Computed values

- AgAu3Br3I (Cm): GGA-PBEsol formation energy -0.14 eV atom⁻¹
- Mn3FeAu2C2 (Pm): rev-vdW-DF2 calculated VBM–CBM gap 0.00 eV
- cubic IrCsRb2O6 (#225): MS0 onset of the high-absorption region (α ≥ 10/μm) 1.643 eV, reflectivity R(λ = 589 nm) 62.69 %, optical constant n at 589 nm 2.149, absorption index k at 589 nm 3.623, optical constant n at 193 nm 2.675, absorption index k at 193 nm 0.229
- orthorhombic Ba2Se3 (#36): r2SCAN+D4 formation energy -1.84 eV atom⁻¹
- MgGa3O (Pm-3m): GGA-PBEsol (remark: doubtful: the cell is unstable against strain in DFT) second-order elastic constant C11 34.14 GPa, second-order elastic constant C12 74.09 GPa, second-order elastic constant C44 -12.97 GPa
- Zn4S3Te (Amm2): HISS average volume per atom 21.7 Å³ per atom
- Ta4WRe (P4/mmm): HSEsol calculated VBM–CBM gap 0.00 eV
- Cd2PbSTe2 (P3m1), on the lattice of Cd2HgSTe2: HISS calculated VBM–CBM gap 1.55 eV
- trigonal TiHf4S6Se4 (#156), uniaxial [1-100] strain of +1%: PET-OMat-S+D3(BJ) (machine-learned potential) min. optical phonon freq. at Γ (imag. as negative) 15.72 1/cm
- hexagonal LuLaO3 (#187): SOGGA static εr 13.9 [measured: LuLaO3 (perovskite, Pnma): static permittivity = 22 (single crystal)]
- L12 Pt3V, uniaxial [111] strain of +2%: HSE DOS within ~0.2 eV of EF 0.471 states/eV per atom, spin polarisation near the Fermi level 48.98 %, maximum spin magnetic moment on a single atom 1.936 μ_B, E_strained − E_unstrained 6.203 meV atom⁻¹, axial stress under uniaxial loading (tensile positive) 6.682 GPa [measured: unstrained Pt3V (phase not stated): ordered moment = 1 μB (for V, 1.7 K, atomically ordered)]
- trigonal Ga2Pd2ScBa (#164), in the BaYPd2Ga2 lattice: WC DOS within ~0.2 eV of EF 0.844 states/eV per atom
- AlSbSiS (P3m1): r2SCAN+D3(BJ) density ρ 3.414 g/cm^3, average nearest-neighbor distance 2.422 Å, cell parameter a 3.812 Å, unit-cell parameter c 8.073 Å, average of the 3 shortest interatomic distances from the Sb site 2.546 Å
- trigonal Si2GeSn (#156), (10-10) in-plane biaxial strain of -3%, no out-of-plane cell relaxation: MGGAC DOS within ~0.2 eV of EF 0.060 states/eV per atom
- tetragonal CdAs2 (#98): PET-OMAD-S (machine-learned potential) average volume per atom 24.8 Å³ per atom
- orthorhombic Ag2InSb (#47): HSE (remark: doubtful) average electron speed at the Fermi level 9.729 10⁵ m/s